Calculated properties

Formula  Space group  System  Theory  Calculated minimum vertical band gap [eV]
Cu2InScO4  C2/m  on the lattice of Cu2InAlO4  evGW0@r²SCAN  3.154